First-principles data

[r2SCAN] rutile tin dioxide [P4_2/mnm, tetragonal], Ir on the Sn site (IrSn), μ_tot(q = +1) = 2 μB, μ_tot(q = 0) = 1 μB (remark: this method missed its lab check): E(+/0) - E_VBM = 1.13 eV, E_CBM - E(+/0) = 0.65 eV
[r2SCAN] Ge-doped InSb (F-43m, 9.0×10²⁰ cm⁻³, 6.25% of Sb sites substituted), non-SOC calculation, ordered array of charge-neutral dopants, undoped r2SCAN+rVV10 cell parameters (remark: not checked against measurements): distance of E_F below the VB edge (undoped host, equal number of holes, jellium countercharge) = 0.305 eV
[HISS] an O vacancy near the interface of SiO2 on the polar faces of Al0.25Ga0.75N, 4.7 Å into the amorphous SiO2 from interface 2, the N face, (000-1), of Al0.25Ga0.75N against SiO2, at a site bonded to 2 Si (remark: one site in one model; its rebonding leaves an atom further out short of a bond; the same calculation in HSE06 missed its lab check): effective correlation energy U_eff at charge state +1 = -1.69 eV
[HSE06] calcium fluoride (CaF2) [Fm-3m, cubic], Ca vacancy (VCa), μ_tot(q = -1) = 1 μB, μ_tot(q = -2) = 0 μB (remark: one vibration describes it poorly; such barriers missed their lab check, and real ones can be far lower): classical e⁻ capture barrier (CCD curve crossing, q_initial = -1) = 1.04 eV
[r2SCAN] gallium phosphide (GaP) [F-43m, cubic], Cu_Ga substitutional defect in the Ga core of a pure-edge Lomer dislocation, Burgers vector 1/2⟨110⟩, line along ⟨110⟩, glide plane (001), core structure: 5/7 ring, one defect per 15.4 Å of line (remark: the crystal between the cell's cores is strongly sheared): Cu nearest-neighbour distance at the dislocation core (q = -1) = 2.26 Å, net atomic charge of Cu at the dislocation core from Löwdin population analysis, charge state -1 = 0.83 e, Hirshfeld μ(Cu), core site, charge state -1 = 0.24 μB, core-centre distance of the minimum-energy site, charge -1 = 8.8 Å, ΔV/V (Voronoi) of its most favorable site in the clean core (q = -1) = 1.3 %
[r2SCAN] 4H-silicon carbide [P6_3mc, hexagonal], Mg on the Si site complexed with F at an interstitial site (Mg_Si–F_i), 4H polytype, charge 0, Cs symmetry, atom: the defect's F, with 1 C and 1 Mg as neighbours: C–F–Mg bond angle = 146 °
[r2SCAN+rVV10] wurtzite AlN alloyed with Li and Ta at 8.33% and 8.33% of the cation sites, respectively, σ = 0, Al40Li4Ta4N48 SQS (one configuration), homogeneous P reversal, wurtzite → h-BN-like → inverted wurtzite (remark: not checked against measurements): ferroelectric switching energy barrier = 79.8 meV per formula unit, energy offset of the reversed-polarization state from the starting state, without dopant migration = -7.9 meV per formula unit, half of the polarisation reversal 2P_s along the c-axis = 119.3 μC/cm²
[RPBE] zirconium disilicide (ZrSi2) [Cmcm, orthorhombic], C49 structure with c < a < b, stretched along [100], all other stresses fully relaxed (remark: past the first instability in r2SCAN): true tensile stress σ at ε = 10% = 14.6 GPa, true tensile stress σ at ε = 12.5% = 17.0 GPa, true tensile stress σ at ε = 15% = 19.0 GPa, true tensile stress σ at ε = 17.5% = 20.5 GPa, true tensile stress σ at ε = 20% = 21.7 GPa, true tensile stress σ at ε = 22.5% = 22.0 GPa
[r2SCAN on HSE06 geometries] theta-alumina, N on the O site complexed with an O vacancy (NO–VO), charge 0, spin 1/2, on the O site with 3 Al at a mean 1.83 Å and the O site with 4 Al at a mean 1.93 Å, about Cs symmetry, nucleus: O with 3 Al at 1.76 to 1.89 Å, 3.43 Å from the atom with the most spin, mean of 2 alike (remark: this charge is never the stable one): e²qQ/h for ¹⁷O = 3.42 MHz, local spin population from Voronoi analysis = 0.019 electrons
[r2SCAN with HSE06 band edges] luzonite Ga3AlAs4 [P-43m, cubic], Ni at an interstitial site (Ni_i), alloy with an ordered atomic arrangement (remark: a lower state may be missing; such peaks were too low in GaN): photoluminescence peak energy for radiative recombination of a conduction-band electron with the defect in charge state +1 = 1.16 eV
[rev-vdW-DF2] bare Au(111), ordered monolayer of the phosphonic acid C10H6F17O3P (R-PO(OH)2 → RPO3* + H2, R = 1H,1H,2H,2H-perfluorodecyl), 2.75 molecules per nm², 1 per cell (remark: this kind of calculation missed its lab check; such tilts were far too large; without the herringbone reconstruction): chain tilt angle from the surface normal = 48 °
[r2SCAN] amorphous In-Zn mixed oxide with a molar In-to-Zn ratio of 1:3, Zn atom (bonded to 4 O; 3.42 Å from the defect) at an O vacancy holding two H (charge +2; as one H on metal and a hydroxyl; the missing O was bonded to 1 In and 3 Zn; nearest metals In at 1.9 Å, Zn at 2.2 Å, Zn at 2.2 Å, Zn at 2.3 Å and In at 3.3 Å) (remark: such values missed their lab check; a learned potential made the glass): nuclear quadrupole coupling constant C_Q of ⁶⁷Zn = 15.2 MHz, electric-field-gradient (EFG) asymmetry η = 0.42